rev-vdW-DF2 run on the reaction C2H5* → CH3CH* + H* on Al/Ni-terminated NiAl(110) (remark: not checked against measurements) finished: ΔrE for separately adsorbed species = 0.35 eV
r2SCAN+rVV10//rev-vdW-DF2 run on CH3NC(CH3)NCH + O → CH3NC(CH3)NC + OH reaction with all species adsorbed on Cu(111) (remark: not checked against measurements) finished: ΔrE for separately adsorbed species = -0.38 eV